Q: What does SCAN give for neutral Ca on the Ru site in BCaGe2Ru2 [P4/mmm] (calculated in a cell of 24 atoms)?
A: The mean density of states in a window of roughly ±0.4 eV centred on E_F is 0.290 states/eV per atom.

Q: What does r2SCAN meta-GGA give for a (10-10)-oriented surface of hafnium zirconium nitride (Hf2Zr3N4) [P-3m1] (8.3-Å-thick slab)?
A: The mean distance to the closest neighbouring atom is 2.161 Å, the film thickness measured between the outermost atomic centers is 7.082 Å and the shortest interatomic contact is 2.023 Å.

Task: estimate the r2SCAN meta-GGA result for a (1 0 0)-oriented surface of intermetallic Nb3Al8 [C2/m] (13.8-Å-thick slab).
Answer: specific surface energy 2.0 J/m2

Q: What does DFT-LDA give for a (0 1 0)-oriented surface of potassium mercury aluminum sulfide (KHg2AlS4) [I222] (11.2-Å-thick slab) (remark: doubtful: it includes the strain energy of another functional's geometry)?
A: The specific surface energy is 0.3 J/m2.